| compound | space group | theory | G [GPa] | E [GPa] |
|---|---|---|---|---|
| Ta$_3$Ni$_4$ | I4/mmm, tetragonal | r2SCAN | 90 | 240 |
| Mn$_3$FeCo$_4$ | P4/mmm, tetragonal | r²SCAN+rVV10 | 122 | 307 |
| Zr$_2$Nb$_3$Re | R-3m, rhombohedral | r2SCAN | 53 | 144 |
| Bi$_7$Ta$_3$O$_{18}$ | C2/m, monoclinic | r2SCAN | 53 | 132 |
| Y$_{12}$Si$_5$S$_{28}$ | P1, triclinic | r²SCAN+rVV10 | 35 | 91 |
| Ni4PdPt3 | P4mm | r2SCAN | 93 | 245 |
| Y6WO12 | R-3 | r²SCAN+rVV10 | 75 | 195 |
| LaBiSe | P4/nmm, tetragonal | r²SCAN+rVV10 | 40 | 99 |